Simulation summary

zinc-blende InP (space group F-43m), W on In's site, neutral, 1 unpaired electron, 1e20 defects/cm³ | HSE06 (partly with r2SCAN force constants) + T-matrix and Boltzmann transport (remark: the same calculation in r2SCAN missed its lab check; leaves out scattering by the defect's spin or reorientation; from a small supercell, whose images affect the defect strongly) | mode-averaged phonon scattering rate at 0.5 THz due solely to defect-induced mass disorder 0.018 ns⁻¹ | mode-averaged phonon scattering rate at 1 THz due solely to defect-induced mass disorder 0.50 ns⁻¹ | mode-averaged phonon scattering rate at 1.5 THz due solely to defect-induced mass disorder 10 ns⁻¹ | mode-averaged phonon scattering rate at 2 THz due solely to defect-induced mass disorder 25 ns⁻¹ | mode-averaged phonon scattering rate at 3 THz due solely to defect-induced mass disorder 12 ns⁻¹
zinc-blende InAs (space group F-43m), Nb on In's site, charge +1, 1 unpaired electron, no free-carrier scattering, 1e20 defects/cm³ | r2SCAN + T-matrix and Boltzmann transport (remark: this method missed its lab check on dopants that give free carriers; leaves out scattering by the defect's spin or reorientation; the host's gap nearly or wholly closes in this functional; sensitive to a small gap between the defect's levels) | mode-averaged phonon scattering rate at 0.5 THz due solely to defect-induced mass disorder 0.0024 ns⁻¹ | mode-averaged phonon scattering rate at 1 THz due solely to defect-induced mass disorder 0.065 ns⁻¹ | mode-averaged phonon scattering rate at 1.5 THz due solely to defect-induced mass disorder 1.3 ns⁻¹ | mode-averaged phonon scattering rate at 2 THz due solely to defect-induced mass disorder 2.3 ns⁻¹
gallium(III) antimonide-I, Hf at the Ga position, +1 charge state, 1 × 10²⁰ defects per cm³, excluding phonon scattering by free carriers | PBEsol (partly with r2SCAN force constants) + T-matrix and Boltzmann transport (remark: the same calculation in r2SCAN missed its lab check on dopants that give free carriers; the host's gap nearly or wholly closes in this functional) | mode-averaged phonon scattering rate at 0.5 THz due solely to defect-induced mass disorder 0.065 ns⁻¹ | mode-averaged phonon scattering rate at 1 THz due solely to defect-induced mass disorder 3.5 ns⁻¹ | mode-averaged phonon scattering rate at 1.5 THz due solely to defect-induced mass disorder 28 ns⁻¹ | mode-averaged phonon scattering rate at 2 THz due solely to defect-induced mass disorder 15 ns⁻¹ | mode-averaged phonon scattering rate at 3 THz due solely to defect-induced mass disorder 4.6 ns⁻¹